YIrAl (P-62m) was studied in PET-OMAD-S (machine-learned potential), where its mean atomic volume equals 18.6 Å³ per atom.
Within PET-OMat-S (machine-learned potential), MgScCu (I4mm) is found to have a mean atomic volume of 18.9 Å³ per atom.
Within hybrid DFT (HSE06), GaIn4N5 (I-4m2) is found to have a mean atomic volume of 14.6 Å³ per atom.
Within MACE-MPA-0 (machine-learned potential), HfTaNbC2 (Imm2) is found to have a mean atomic volume of 13.8 Å³ per atom.